Computed values

formula, symmetry, system, method, remark, result
Ag3Al, Pm-3m, -, PET-OMat-S (machine-learned potential), -, volume 17.1 A^3/atom
Ga2Te3, R-3m, -, r2SCAN+rVV10, -, density of states N(E) averaged over approximately EF ± 0.2 eV 0.336 states/eV per atom
Rb4SSe, R-3m, -, PBEsol, -, electron effective mass m* 0.32 m_e
Zr2PtPdAl2, P-6m2, on the lattice of Zr2PtPdGa2, HSE06, -, density of states N(E) averaged over approximately EF ± 0.2 eV 0.546 states/eV per atom
Zr2TaNbO8F2, P2, -, PBEsol, without LO-TO splitting, top zone-centre optical mode 893 cm-1
In4NAs2Sb, P3m1, -, r2SCAN, -, volume 26.5 A^3/atom
CsCaIrH6, F-43m, -, r2SCAN, -, formation energy per atom -0.45 eV per atom
LaSc2InN4, I4/mmm, cell parameters taken from YSc2InN4, PBEsol, -, computed Eg 0.00 eV
Cd5Hg2S6Se, Imm2, -, HSE06, -, lowest zone-center optical phonon frequency (negative if imaginary) 23.93 cm-1
Ag8BC3, Pm-3m, -, PBEsol, -, formation energy per atom 1.29 eV per atom
WV, Pm-3m, -, HSEsol, -, density of states N(E) averaged over approximately EF ± 0.2 eV 0.675 states/eV per atom; average Fermi velocity 6.842 10⁵ m/s
Cd3Zn2Se2Te3, Imm2, -2% (010) biaxial strain, PBEsol, -, E_strained − E_unstrained 5.762 meV per atom; mean in-plane stress (negative in compression) -1.586 GPa
CsLiZnF6, P312, cell parameters taken from CsLiHgF6, r2SCAN, without LO-TO splitting, top zone-centre optical mode 461 cm-1
SiH3Br, Cmc2_1, under 2 GPa pressure, HSE06+D3, without LO-TO splitting, top zone-centre optical mode 2328 cm-1
NbMo2CrO6, R3, cell parameters taken from VMo2CrO6, r2SCAN, doubtful: two programs disagree under PBEsol, maximum local spin moment 2.089 μ_B
In3GaS4Te2, Cm, -, r2SCAN, -, ε(0) 8.3